Simulation summary

We ran DFT-r2SCAN on CaCO2(SO4) (space group C2/c) and found that its ρ is 2.19 g/cm^3 and its crystal binding energy relative to isolated atoms is 5.28 eV/atom.
When β-NaSn is calculated with DFT-r2SCAN, the ρ is 3.96 g/cm^3, the energy above the convex hull of competing phases is -17 meV atom⁻¹ and the crystal binding energy relative to isolated atoms is 2.43 eV/atom.
We ran DFT-r2SCAN on BaSn2S4 (space group Ama2) and found that its ρ is 4.09 g/cm^3, its energy above the convex hull of competing phases is 23 meV atom⁻¹ and its crystal binding energy relative to isolated atoms is 3.98 eV/atom.
When monoclinic SrP4O11 (space group P2) is calculated with DFT-r2SCAN, the ρ is 3.04 g/cm^3 and the crystal binding energy relative to isolated atoms is 5.32 eV/atom.
When tetragonal ZrCo4Al8 (space group I4/mmm) is calculated with DFT-r2SCAN, the ρ is 5.12 g/cm^3, the energy above the convex hull of competing phases is 48 meV atom⁻¹, the crystal binding energy relative to isolated atoms is 4.57 eV/atom and the DOS(E_F) is 0.49 per eV per atom.
As measured, AgBiTe2 (room-temperature phase, hexagonal) has a density of 8.3 g/cm³ (298 K, not thermodynamically stable, X-ray). We ran DFT-r2SCAN on rhombohedral AgBiTe2 (space group R-3m) and found that its ρ is 7.99 g/cm^3, its energy above the convex hull of competing phases is 24 meV atom⁻¹ and its crystal binding energy relative to isolated atoms is 2.60 eV/atom.
When cubic LuPdZn2 (space group F-43m) is calculated with DFT-r2SCAN, the ρ is 10.06 g/cm^3, the crystal binding energy relative to isolated atoms is 3.34 eV/atom and the DOS(E_F) is 0.48 per eV per atom.
When orthorhombic ErIr3Si2 (space group Imma) is calculated with DFT-PBE, the ρ is 13.73 g/cm^3, the energy above the convex hull of competing phases is 40 meV atom⁻¹ and the DOS(E_F) is 0.24 per eV per atom.
Experimentally, AgGaGeSe4 (tetragonal, I-42d) has a density of 5.389 g/cm³ (calculated from X-ray cell). When AgGaGeSe4 (space group I-4) is calculated with r2SCAN+rVV10, the ρ is 5.41 g/cm^3, the energy above the convex hull of competing phases is -14 meV atom⁻¹ and the crystal binding energy relative to isolated atoms is 3.45 eV/atom.
When hexagonal VAuAl (space group P6_3/mmc) (no spin) is calculated with DFT-r2SCAN, the ρ is 10.07 g/cm^3, the crystal binding energy relative to isolated atoms is 4.11 eV/atom and the DOS(E_F) is 1.17 per eV per atom.
Experimentally, Fe2SiO4 (Fd-3m) has a density of 4.85 g/cm³ (spinel). We ran DFT-PBE on gamma-Fe2SiO4 (space group Fd-3m) and found that its ρ is 4.82 g/cm^3, its energy above the convex hull of competing phases is 149 meV atom⁻¹, its crystal binding energy relative to isolated atoms is 5.51 eV/atom and its DOS(E_F) is 0.44 per eV per atom.
We ran r2SCAN+U on orthorhombic AcMoO3 (space group Pnma) and found that its ρ is 8.75 g/cm^3 and its energy above the convex hull of competing phases is -105 meV atom⁻¹.
We ran DFT-r2SCAN on KFeSe2 (space group P21/c) and found that its ρ is 3.69 g/cm^3, its energy above the convex hull of competing phases is 26 meV atom⁻¹ and its crystal binding energy relative to isolated atoms is 3.55 eV/atom.
We ran DFT-r2SCAN on trigonal TlCrTe2 (space group P-3m1) and found that its ρ is 7.30 g/cm^3, its energy above the convex hull of competing phases is -21 meV atom⁻¹, its crystal binding energy relative to isolated atoms is 2.97 eV/atom and its DOS(E_F) is 0.14 per eV per atom.
When LiBePO4 (space group P21/c) is calculated with DFT-r2SCAN, the ρ is 2.66 g/cm^3, the energy above the convex hull of competing phases is 6 meV atom⁻¹ and the crystal binding energy relative to isolated atoms is 5.57 eV/atom.
We ran DFT-r2SCAN on Zr5MnPb3 (space group P63/mcm) and found that its ρ is 9.49 g/cm^3, its energy above the convex hull of competing phases is 50 meV atom⁻¹, its crystal binding energy relative to isolated atoms is 4.75 eV/atom and its DOS(E_F) is 0.68 per eV per atom.